Computed values

Ca<sub>2</sub>SeH<sub>2</sub> (space group P-3m1) by BEEF-vdW -> calculated band-gap energy 1.75 eV
HfNiCuIn (space group F-43m) by PET-OMAD-S (machine-learned potential) -> G<sub>VRH</sub> 54.78 GPa, VRH-averaged elastic modulus E 145.3 GPa, elastic stiffness coefficient c<sub>11</sub> 182.8 GPa, elastic stiffness coefficient c<sub>12</sub> 118.0 GPa, elastic stiffness coefficient c<sub>44</sub> 77.91 GPa, Poisson's ratio (Hill) 0.327